Computed values

compound, functional, remark, ΔH_298K of reaction [kJ mol⁻¹], "ΔS_rxn (298 K, 1 bar) [J/(mol K)]"
the gas-phase reaction CH3CH2CHCH2 → CH3CHCHCH2 + H, PBE0-D3(BJ), not checked against measurements, 331.1, 122